Calculated properties

Crystal & Symmetry & Case & Functional & Remark & Result & measured \\
\hline
orthorhombic Ni$_2$AgCuIn$_2$ & Amm2 & - & DFT-r2SCAN & - & DOS within ~0.2 eV of E$_F$ 0.441 states/eV per atom & - \\
hexagonal AlP & P-6m2 & - & DFT-r2SCAN & - & DOS within ~0.2 eV of E$_F$ 0.269 states/eV per atom; Fermi velocity averaged over the Fermi surface 12.30 10⁵ m/s; energy relative to wurtzite 606.8 meV/atom & - \\
Ni & Im-3m & - & DFT-PBEsol & - & DOS within ~0.2 eV of E$_F$ 1.790 states/eV per atom; Fermi velocity averaged over the Fermi surface 2.481 10⁵ m/s; spin polarisation in the vicinity of the Fermi level -69.19 %; maximum local spin moment 0.595 μ_B & Ni (fcc, Fm-3m): ordered moment 0.6 μB (for Ni, 0 K, neutron diffraction) \\
hexagonal LiHg & P-6m2 & - & DFT-PBE & - & DOS within ~0.2 eV of E$_F$ 0.431 states/eV per atom; Fermi velocity averaged over the Fermi surface 9.228 10⁵ m/s & - \\
AgIn & P4/mmm & started as Cmmm & optB88-vdW & - & DOS within ~0.2 eV of E$_F$ 0.351 states/eV per atom; Fermi velocity averaged over the Fermi surface 12.99 10⁵ m/s; ΔE relative to P4/mmm 0.24 meV/atom & - \\
tetragonal HfTiMoN$_3$ & I4mm & - & DFT-PBEsol & doubtful: the k-mesh, or the interpolation on it, may be too coarse & DOS within ~0.2 eV of E$_F$ 0.400 states/eV per atom & - \\
HfReS3Se & P3m1 & on the lattice of MoReS3Se & r²SCAN+rVV10 & - & DOS within ~0.2 eV of E$_F$ 0.769 states/eV per atom & - \\
Hf3TiN4 & Pm-3m & +1.5% uniaxial strain along [111] & DFT-PBE & - & DOS within ~0.2 eV of E$_F$ 0.398 states/eV per atom; total energy per atom referenced to zero strain 2.234 meV/atom; uniaxial stress (tension positive) 4.818 GPa & - \\